Simulation summary

CY5 (R-3m) was studied in DFT (r2SCAN), where its density of states within about 0.4 eV of the Fermi level equals 1.148 states/eV per atom. The (010) surface of MgSe4TeZn4 (Cm) (6.1 Å thick film) was studied in DFT (r2SCAN), where its ionization potential equals 5.86 eV. The (001) surface of Ag2Au5In3 (C2/c) (5.2 Å thick film) was studied in DFT-PBEsol, where its work function equals 4.42 eV. Within PET-OMAD-S (machine-learned potential), Mo3W4 (C2/m) is found to have a bulk modulus of 281 GPa. Within r²SCAN+D3(BJ), Bi4NiPd3Zr4 (Fmm2) is found to have a formation energy of -0.46 eV/atom. Within hybrid DFT (HSE06), a neutral yttrium monovacancy (V_Y) in Si3Y4 (I-43d) (supercell size: 28 atoms) is found to have a density of states within about 0.4 eV of the Fermi level of 0.374 states/eV per atom. Within PET-OMat-S+D3(BJ) (machine-learned potential), a germanium-for-antimony substitution (Ge_Sb) in tetradymite-type Sb2SeTe2 (1 out of 14) is found to have a substitution energy of 0.00 eV. Within DFT (r2SCAN), MoO8Zr3 (C222) is found to have a density of states within about 0.4 eV of the Fermi level of 0.248 states/eV per atom, a spin polarisation near the Fermi level of 99.77 % and a largest spin moment on one atom of 1.669 μB.